{"compound": "La4Bi2PS", "space_group": "Imma", "method": "r2SCAN+rVV10", "interband imaginary permittivity ε″ at 3 eV": 10, "interband imaginary permittivity ε″ at 5 eV": 8.1}
{"compound": "NaSrCuF6", "space_group": "P312", "method": "r2SCAN", "E_hull [meV atom⁻¹]": 4, "cohesive energy [eV/atom]": 4.18, "density ρ [g/cc]": 3.69}
{"compound": "K2TlGdI6", "space_group": "C2", "method": "r2SCAN+rVV10", "effective density of states for holes at T = 300 K [cm^-3]": 2e+20, "spacing between the uppermost valence band and the next one of like spin [eV]": 0.15, "E_VBM − E_VBM(opposite spin) [eV]": 0.03}
{"compound": "Ag2SiSe3", "space_group": "P21/c", "method": "r2SCAN", "Si–Se nearest-neighbor distance [Å]": 2.24, "Ag–Se nearest-neighbor distance [Å]": 2.66}
{"compound": "Sc4RhZn3", "space_group": "Pmmm", "method": "r2SCAN", "elastic stiffness constant C44 [GPa]": 26.3, "elastic stiffness constant C55 [GPa]": 71.2, "elastic stiffness constant C66 [GPa]": 71.9}
{"compound": "FeNi6Cu", "space_group": "P-6m2", "method": "r2SCAN", "normalized volume derivative of the magnetic moment, (V/M)(dM/dV)": 0.54, "hydrostatic bulk modulus [GPa]": 207}
{"compound": "Sr2NiAsO6", "space_group": "Fm-3m", "method": "r2SCAN+U", "number of electrons in occupied 2p states per O atom": 5.1, "mean energy of the filled oxygen 2p states measured from the Fermi level [eV]": -2.30}
{"compound": "Na3TbTm2Te6", "space_group": "C2/m", "method": "r2SCAN+rVV10", "Tm–Te nearest-neighbor distance [Å]": 3.04, "Tb–Te nearest-neighbor distance [Å]": 3.08, "Na–Te nearest-neighbor distance [Å]": 3.18}
{"compound": "Cs3WBr8", "space_group": "Cmc21", "method": "r2SCAN+U+rVV10", "magnitude of the W spin magnetic moment with spin-orbit coupling [Bohr magnetons]": 1.31, "total ms (with SOC) [μB per formula unit]": 0.97}
{"compound": "Ca2AgSb", "space_group": "Fm-3m", "method": "r2SCAN+rVV10", "K0 [GPa]": 45}
{"compound": "Sr5Ga2", "space_group": "C2/c", "method": "r2SCAN", "normalized volume derivative of the magnetic moment, (V/M)(dM/dV)": 0.54, "hydrostatic bulk modulus [GPa]": 19.4}
{"compound": "CaYCu4", "space_group": "Immm", "method": "r2SCAN", "zz component of the Cu electric-field-gradient tensor in its principal axis system [×10²¹ V/m²]": 4.23, "Cu quadrupolar asymmetry parameter ηQ": 0.04, "Cu quadrupolar coupling constant CQ (absolute value) [MHz]": 22.5, "highest zero-field quadrupole resonance frequency of the Cu nuclei [MHz]": 11.3}
{"compound": "SrRh4P2", "space_group": "P42/mnm", "method": "r2SCAN", "unscreened Drude plasma frequency ħω_p [eV]": 4.13, "lowest principal unscreened plasma frequency [eV]": 3.04, "lowest plasmon energy [eV]": 16.31, "−Re(ε)/Im(ε) at a wavelength of 633 nm": 0.21, "absorptance averaged over the solar spectrum in the opaque limit [%]": 38, "light transmittance τv of a 10 nm layer [%]": 18}
{"compound": "Tl5AuCl4", "space_group": "I4/m", "method": "r2SCAN+rVV10", "formation energy from the elements [eV/atom]": -0.90}
{"compound": "Ra2CoF6", "space_group": "I4/mmm", "method": "HSE06", "calculated direct band gap [eV]": 5.04, "calculated band gap including spin-orbit coupling [eV]": 5.03}
{"compound": "YFe3Co2", "space_group": "P6/mmm", "method": "r2SCAN", "number of electrons in occupied 4d states per Y atom": 2.3, "mean energy of the filled yttrium 4d states measured from the Fermi level [eV]": -2.60, "number of electrons in occupied 3d states per Fe atom": 6.7, "mean energy of the filled iron 3d states measured from the Fermi level [eV]": -2.85, "number of electrons in occupied 3d states per Co atom": 7.8, "mean energy of the filled cobalt 3d states measured from the Fermi level [eV]": -2.73}
{"compound": "orthorhombic LaYO3", "space_group": "Pnma", "method": "r2SCAN", "bandgap pressure coefficient αP [meV/GPa]": 9.6, "calculated hydrostatic deformation potential of the gap (dE_g/dlnV) [eV]": -1.37, "calculated dE_g^dir/d ln V [eV]": -1.19, "hydrostatic bulk modulus [GPa]": 143}
{"compound": "CaAgSn3", "space_group": "Cmmm", "method": "r2SCAN", "zz component of the Ca electric-field-gradient tensor in its principal axis system [×10²¹ V/m²]": -0.63, "Ca quadrupolar asymmetry parameter ηQ": 0.33, "Ca quadrupolar coupling constant CQ (absolute value) [MHz]": 0.622, "highest zero-field quadrupole resonance frequency of the Ca nuclei [MHz]": 0.132, "zz component of the Ag electric-field-gradient tensor in its principal axis system [×10²¹ V/m²]": -3.68, "Ag quadrupolar asymmetry parameter ηQ": 0.44}
{"compound": "SrAu2In6", "space_group": "P4/mmm", "method": "r2SCAN", "zz component of the Sr electric-field-gradient tensor in its principal axis system [×10²¹ V/m²]": 3.87, "Sr quadrupolar asymmetry parameter ηQ": 0.00, "Sr quadrupolar coupling constant CQ (absolute value) [MHz]": 28.5, "highest zero-field quadrupole resonance frequency of the Sr nuclei [MHz]": 4.75}
{"compound": "Ca4MgTa3N8", "space_group": "R-3m", "method": "r2SCAN", "formation energy from the elements [eV/atom]": -1.42}
{"compound": "La2GeS5", "space_group": "Pbam", "method": "r2SCAN", "interband imaginary permittivity ε″ at 3 eV": 5.0, "interband imaginary permittivity ε″ at 5 eV": 10}
{"compound": "K2GaSbBr6", "space_group": "R3", "method": "r2SCAN+rVV10 shifted to the HSE06 gap", "ordinary refractive index at 589 nm": 2.73, "refractive index nc at 589 nm": 2.75}
{"compound": "Y2MgRh3Ge4", "space_group": "P-4m2", "method": "r2SCAN", "zz component of the Y electric-field-gradient tensor in its principal axis system [×10²¹ V/m²]": 3.55, "Y quadrupolar asymmetry parameter ηQ": 0.03, "zz component of the Mg electric-field-gradient tensor in its principal axis system [×10²¹ V/m²]": 0.42, "Mg quadrupolar asymmetry parameter ηQ": 0.00, "Mg quadrupolar coupling constant CQ (absolute value) [MHz]": 2.03, "highest zero-field quadrupole resonance frequency of the Mg nuclei [MHz]": 0.608}
{"compound": "C12H8Br2CoN4", "space_group": "Pnnm", "method": "r2SCAN+rVV10", "net magnetization [μB per atom]": 0.11}